Calculated properties

pair of neutral Pd and W atoms in vacuum, lowest electronic state found, relative to the separate atoms | scalar-relativistic Hartree-Fock (remark: not checked against measurements) | interatomic potential at 0.9 Å: 396.5 eV | interatomic potential at 1 Å: 239.4 eV
freestanding InSe monolayer with one Se atom replaced by SH | r2SCAN+rVV10 + spin-orbit coupling (remark: such values missed their lab check) | transition level (1+/1-) above E_v: 1.38 eV | transition level (1+/1-) below E_c: 0.67 eV | vacuum-aligned ε(+1/-1): -4.86 eV
Si-substituted Pbca ZrO2 (antipolar orthorhombic), Si/(all cations) = 6.25%, clamped to the polar phase's (111) plane at +1% biaxial strain, in its own lowest orientation, one quasi-random Zr30Si2O64 cell | r2SCAN meta-GGA (remark: not checked against measurements) | min(a_pc, b_pc, c_pc): 5.076 Å | pseudocubic lattice parameter b_pc, with a_pc ≤ b_pc ≤ c_pc: 5.109 Å | longest pseudocubic lattice parameter: 5.266 Å
Sr_Hf + V_O complex at the (010)-plane 180° domain wall in Pca2₁ orthorhombic Hf0.5Zr0.5O2, with the tetragonal pattern kept and the polar layers in register, cations ordered in planes that alternate along c, charge 0, defect at (0, 0, 0) and (0.25, -0.25, 0.25) of the non-polar parent's cell, 3-fold O site, one defect per 53 Å² of wall | LDA on r2SCAN+rVV10 geometries (remark: not checked against measurements; the defect partly reverses its neighbours; the defect changes its form as the wall passes) | magnitude of ΔE between the domains on either side of the wall: 1.037 eV
reaction GaH3(AsH3)(g) + e⁻ → GaH3(g) + AsH3⁺(g) + 2e⁻ | PBE0-D3(BJ)//ωB97X-D3(BJ) (remark: not checked against measurements) | thermodynamic threshold energy at 0 K: 10.13 eV
diamond cubic Si (space group Fd-3m), Y on Si's site, charge +1, Y relaxed off the site | HSE06 hybrid DFT (remark: rough, as its electronic state depends on the k-points) | on-site spring constant k_min of yttrium in the most compliant direction: 4.6 eV/Å² | intermediate principal value of the onsite force-constant tensor Φ_ii of the yttrium atom: 7.4 eV/Å² | largest eigenvalue of the on-site force-constant matrix of Y: 13.1 eV/Å²
InGaZnO4 in a low-density amorphous state at 5.24 g/cm³, O atom (bonded to 2 Ga and 1 Zn; 2.90 Å from the defect) at an O vacancy holding two H (charge 0; as two H on metals; the missing O was bonded to 2 Ga and 1 Zn; nearest metals Zn at 1.7 Å, Ga at 2.0 Å, Ga at 2.7 Å, Zn at 2.8 Å and Zn at 3.5 Å) | HSE06 on r2SCAN geometries (remark: such values missed their lab check; a learned potential made the glass; includes a lasting rearrangement of the glass) | ¹⁷O NMR quadrupolar coupling parameter C_Q: -5.36 MHz
silicon carbide (SiC) (space group P6_3mc), substitutional Al on the C site at the (3,1) single Shockley stacking fault on the (0001) plane, 4H polytype, Zhdanov numbers counted towards the Si face, charge -1, relative to its cubic site in the bulk on the polar fault's lower-energy side | r2SCAN (VASP) (remark: not checked against measurements; uncertain by about 0.005 eV from the potential step across the fault) | site energy ΔE in a cubic stacking environment, 0.9 Å from the centre of the planar defect towards the cation-terminated face: -0.092 eV | site energy E_site in cubic (ABC) stacking at a distance of 1.6 Å from the central plane of the fault in the anion-face direction: 0.016 eV | segregation energy in a hexagonally stacked layer 3.5 Å from the fault centre towards the cation face: -0.033 eV | segregation energy E_seg (negative if favourable) in locally hexagonal stacking, 4.1 Å from the fault centre on the anion-face side: 0.019 eV | segregation energy E_seg (negative if favourable) in locally hexagonal stacking, 14.2 Å from the fault centre on the anion-face side: 0.052 eV
third intermediate in the aqueous cleavage of the Si-O bond of SiF2-O in the ring SiF2O(SiH2O)4 (a cluster model of SiO2) by HF2⁻, 3 further explicit waters, etchant at 1 mol/L, associative path; at this point: adduct | ωB97M-V/SMD//B3LYP-D4 | Si–O(leaving group) Wiberg bond index: 0.37 | IAO charge on the central Si atom: 1.96 e | IAO charge on the leaving O: -0.85 e
the reaction 3 [Al(N(CH3)2)3]2(g) + Ru(tmm)(CO)3(g) → RuAl6(s) + 53/6 HN(CH3)2(g) + 55/6 CH3NCH2(g) + 4/3 CH3CCH(g) + 3 CO(g) + 1/2 H2(g), tmm: trimethylenemethane | ωB97M-V with measured sublimation enthalpies and rev-vdW-DF2's formation energy of the solid (remark: this method missed its lab check) | ΔH(298 K) of reaction: 22.88 eV
aqueous cleavage of the Si-O bond of SiF-O at a corner of the cage Si4O6, whose other corners bear H (a cluster model of SiO2) by OH⁻, 3 further explicit waters, etchant at 1 mol/L, associative path | LC-ωPBE-D3(BJ)/SMD//B3LYP-D4 (remark: this method missed its lab check) | Gibbs energy of activation at 25 °C taken as the largest increase from the reactants or any preceding minimum: 42.6 kJ/mol | log10 k (Eyring, per bond, k in s⁻¹, 25 °C, 1 M etchant): 5.3
atomic H adsorbed on fluorinated bixbyite Y2O3(111), with 3.1 bridging F per nm², coverage 0.52 per nm² | rev-vdW-DF2//r2SCAN+rVV10 (remark: not checked against measurements) | E_ad (negative values indicate attraction to the surface): -1.30 eV | binding energy relative to ½ H2 (negative = more stable than ½ H2): 1.13 eV
GeS2 in non-crystalline form, reaction Ge-S + HF → Ge-F + H-S of one molecule with one Ge-S bond, at one 2.35 Å bond picked for a low transition state, with the attacked Ge bonded to 2 S, and the leaving S to 2 Ge at an angle of 83° to the bond | rev-vdW-DF2 on r2SCAN+rVV10 geometries (remark: barely checked against measurements; a learned potential made the glass; probably about 0.2 eV too low, to judge by coupled cluster on molecules; the attacked bond doesn't fully break) | energy of the transition state with respect to the separated reactants (free molecule and glass): 0.10 eV | E_act with respect to the molecule's most favorable state next to the bond: 0.31 eV
aluminum-doped TiO2 anatase (2 Al in place of titanium and 1 vacant oxygen site in 8 formula units), lowest arrangement found, (101) film at 0% biaxial strain, space group P-1 | DFT-LDA (remark: not checked against measurements; the anatase cell is partly reconstructed; for one orientation of the dopants; its symmetry isn't settled) | calculated band gap E_g: 2.75 eV
pair of neutral Mo and Xe atoms in vacuum, lowest electronic state found, head-on collision, by centre-of-mass energy | scalar-relativistic MP2 (remark: not checked against measurements) | minimum internuclear distance at a collision energy of 3000 eV: 0.512 Å
near-interface Si vacancy in SiO2/Si0.75Ge0.25(001) with the Si0.75Ge0.25 strained to match Si, 2.0 Å into the Si0.75Ge0.25 from interface 2, at a site bonded to 4 Si | HSE06 hybrid DFT (remark: one site in one model; one charge is only metastable; the defect moves or rebonds away from this site; includes a wider rearrangement of the stack; not converged with the cell's size; this method missed its lab check) | (0/-1) charge transition level above the a-SiO2 VBM: 5.68 eV | E_CBM(a-SiO2) − ε(0/-1): 1.79 eV | thermodynamic charge transition level ε(0/-2) referenced to the Si0.75Ge0.25 valence band maximum: 1.22 eV | energy from the 0/-2 defect transition level up to the Si0.75Ge0.25 CBM: -0.30 eV | (0/-2) charge transition level above the a-SiO2 VBM: 5.61 eV | E_CBM(a-SiO2) − ε(0/-2): 1.86 eV
a-SiO2 slab with 4.1 surface OH per nm², reaction [C5H13O2Si]* + Ru(chd)(CO)3 → [C5H13O2Si]Ru(chd)(CO)2* + CO (Ru(chd)(CO)3 = tricarbonyl(1,3-cyclohexadiene)ruthenium) at a full inhibitor layer of trimethoxy(propyl)silane (bound by Si(nPr)(OMe)3 + H* → SiC5H13O2* + CH4O; 2.8 per nm²), 1.45 nm² cell, gas at 10 Pa | transition-state theory on HSE06-D3(BJ)//r2SCAN+rVV10 (remark: not checked against measurements; an unconfirmed saddle; one patch of a glass that a learned potential made; the slab has a lower form; with estimated vibrations) | log10 of the net rate per site in s⁻¹ at 150 °C, ignoring competing reactions: -18.3 | log10 of the net rate per site in s⁻¹ at 250 °C, ignoring competing reactions: -14.9 | log10 of the net rate per site in s⁻¹ at 350 °C, ignoring competing reactions: -12.5
substrate-free film with 4 layers of cations cut parallel to (-201) from a theta-phase Al2O3 crystal (C2/m), indexed on a 11.8 × 2.9 × 5.6 Å cell, bare | PBEsol on r2SCAN+rVV10 geometries (remark: not checked against measurements) | energy of the crystal that it was cut from relative to the bulk α (corundum, R-3c) phase: 94.7 meV per cation
clean TiN (100) facet, reaction MoO2Br2 → MoO2Br* + Br* at a full inhibitor layer of butanethiol (bound by BuSH → C4H9S* + ½ H2; 5.6 per nm²), less one molecule per cell,, 1.78 nm² cell | optB88-vdW//r2SCAN+rVV10 (remark: not checked against measurements; from a constrained structure, not a true saddle; the inhibitors move aside, over an unknown barrier; the reference layer relaxed to a lower form; the top may be a constrained point on the way into the layer) | TS energy relative to separated reactants: -0.08 eV | TS energy on the inhibited surface relative to that on the uninhibited surface, each at its best site: 3.63 eV
SiClF_ad → SiF_ad + Cl_ad on RhSi(011) (MnP-type, Si-terminated, axes b < a < c) | optB88-vdW//rev-vdW-DF2 (remark: not checked against measurements) | surface reaction energy ΔE, each adsorbate in its own cell: 0.02 eV
N_O defect in a-In-Ga-Zn-O with a cation ratio of In:Ga:Zn = 1:1:2, at an O site originally bonded to Zn at 1.96 Å, Zn at 1.97 Å, Zn at 2.12 Å, In at 2.17 Å | r2SCAN meta-GGA (remark: a learned potential made the glass; not checked against measurements, and a related check on crystals missed; the RPA puts such levels lower in energy; one site in one model) | transition level (1+/1-) below E_c: 0.93 eV
wurtzite aluminum nitride (space group P6_3mc), Sn replacing Al, charge +1, no free-carrier scattering, 1e20 defects/cm³ | PBEsol (partly with r2SCAN force constants) + T-matrix and Boltzmann transport (remark: the same calculation in r2SCAN missed its lab check on dopants that give free carriers; the defect's scattering is probably a little low) | average defect scattering rate of 2 THz phonons from the force-constant difference alone: 0.072 ns⁻¹ | average defect scattering rate of 3 THz phonons from the force-constant difference alone: 0.49 ns⁻¹ | average defect scattering rate of 4 THz phonons from the force-constant difference alone: 1.8 ns⁻¹ | average defect scattering rate of 6 THz phonons from the force-constant difference alone: 24 ns⁻¹ | average defect scattering rate of 8 THz phonons from the force-constant difference alone: 39 ns⁻¹ | average defect scattering rate of 12 THz phonons from the force-constant difference alone: 14 ns⁻¹
ScPdGe (space group P-62m), r2SCAN structure | PBEsol + Boltzmann transport with a constant mean free path (remark: the same calculation in r2SCAN missed its lab check) | normal Hall coefficient at 295 K (low field along a, negative for n-type conduction): 1.05 ×10⁻¹⁰ m³/C | ordinary Hall resistivity per unit field ρ_H/B at 295 K for weak B along c (negative for electron-like conduction): -0.414 ×10⁻¹⁰ m³/C | direction-averaged initial slope dρ_H/dB of the ordinary Hall resistivity at 295 K (negative if electron-like): 0.561 ×10⁻¹⁰ m³/C
gas-phase ion-pair formation e⁻ + AlCl2(hfac) → AlCl(hfac)⁺ + Cl⁻ + e⁻, hfac: hexafluoroacetylacetonato | ωB97M-V//ωB97X-D3(BJ) (remark: not checked against measurements) | thermodynamic threshold energy at 0 K: 8.23 eV
clean Cu(111) surface, reaction Hf(OtBu)4 → C16H35HfO4* + H* (by C-H scission; Hf(OtBu)4 = tetrakis(tert-butoxo)hafnium) at a full inhibitor layer of acetylacetone (enol) (bound by Hacac → C5H7O2* + ½ H2; 2.7 per nm²), 1.48 nm² cell | r2SCAN+rVV10 (remark: the inhibitors move aside, over an unknown barrier) | C–H distance between the reacting atoms in the transition state: 1.74 Å | H–Cu distance between the reacting atoms in the transition state: 1.89 Å | C–Cu distance between the reacting atoms in the transition state: 2.14 Å
Zr2Al (space group I4/mcm) | RPBE + Boltzmann transport (remark: the same calculation in r2SCAN missed its lab check; the mean free path is too short for Boltzmann transport to be reliable) | ρ_ph along the a axis at 373 K: 77.6 μΩ·cm | ρ_ph along the c axis at 373 K: 46.5 μΩ·cm | ρ_ph,avg at 373 K (average over directions): 63.4 μΩ·cm
dissociation of adsorbed Al(Me-amd)(CH3)2 into adsorbed Al(CH3)2 and adsorbed Me-amd on the Al/Rh-terminated (110) surface of RhAl, Me-amd: N,N'-dimethylacetamidinate | r2SCAN+rVV10//rev-vdW-DF2 (remark: this method puts whole depositions too far uphill) | surface reaction energy ΔE, each adsorbate in its own cell: 0.03 eV
ZrCo6Ge6 (space group P6/mmm), r2SCAN structure | LAK + Boltzmann transport with a constant mean free path (remark: the same calculation in r2SCAN missed its lab check; so anisotropic that a polycrystal's value can lie far from the mean) | apparent carrier density 1/(e·abs(⟨R_H⟩)) at 295 K: 2.84 ×10²² cm⁻³ | μ_H/λ at 295 K (mean free path λ in nm): 1.47 cm²/(V s)
dissociation of adsorbed CCN into adsorbed C2 and N on the Al/Ir-terminated IrAl(110) surface | harmonic transition-state theory on optB88-vdW//rev-vdW-DF2 (remark: the same calculation in rev-vdW-DF2 missed its lab check on barriers) | base-10 logarithm of the forward reaction rate constant in s⁻¹ at 200 °C: -9.7 | base-10 logarithm of the forward reaction rate constant in s⁻¹ at 300 °C: -5.9 | base-10 logarithm of the forward reaction rate constant in s⁻¹ at 400 °C: -3.3 | log₁₀(k_−1/s⁻¹), reverse step, per site with θ = 1 for each reacting adsorbate, T = 300 °C: -6.2
amorphous Si3N4 with 4.3 NH2 and 4.3 NH per 100 Å² of surface, reaction [C2H3O2]* + Hf(MeCp)2Me(OMe) → Me* + [C2H3O2]Hf(MeCp)2(OMe) (Hf(MeCp)2Me(OMe) = methoxo(methyl)bis(methylcyclopentadienyl)hafnium) at a full inhibitor layer of acetic acid (bound by AcOH + NH2* → C2H3O2* + NH3; 4.3 per nm²), 1.16 nm² cell | HSE06-D3(BJ)//r2SCAN+rVV10 (remark: not checked against measurements; an unconfirmed saddle; its edge-sharing tetrahedra may be unusually reactive; one patch of a glass that a learned potential made; the slab has a lower form) | TS energy relative to separated reactants: 1.97 eV | activation energy from the adsorbed state: 2.84 eV
gaseous Zr(OMe)3(SMe), name: (methanethiolato)trimethoxozirconium | B2GP-PLYP-D3(BJ)//ωB97X-D3(BJ) (remark: not checked against measurements; the ion is at best metastable) | vertical detachment energy (VDE) of the anion: 1.06 eV
copper dialuminide (CuAl2) (space group I4/mcm), isolated [001] wire in vacuum, 0.48 nm in diameter,, 6 atoms per repeat, as Al4Cu2, 300 K, current along the wire | r2SCAN meta-GGA (remark: not checked against measurements; gapped, so only thermal carriers conduct and the value is very unsure) | ballistic Landauer conductance: 0.641 G₀ | area-normalized ballistic conductance: 0.276 ×10¹⁵ S/m² | ballistic conductance per unit area relative to bulk: 0.248 | conductivity relative to bulk at the same constant relaxation time: 0.144